Calculated properties

* cubic MgS (F-43m): DFT (r2SCAN) peak center of the strongest Raman line 336 1/cm, area fraction of the most intense Raman line in per cent 100, Raman efficiency of the strongest peak 21 ×10⁻⁹ per cm per sr, total Raman scattering efficiency S 21 ×10⁻⁹ per cm per sr, average electronic contribution to the dielectric constant 3.76; vs measured: MgS (rock-salt, Fm-3m): electronic permittivity 5.11
* delafossite CuScO2 (R-3m): DFT (r2SCAN) peak center of the strongest Raman line 391 1/cm, area fraction of the most intense Raman line in per cent 56, Raman efficiency of the strongest peak 180 ×10⁻⁹ per cm per sr, total Raman scattering efficiency S 330 ×10⁻⁹ per cm per sr, average electronic contribution to the dielectric constant 5.51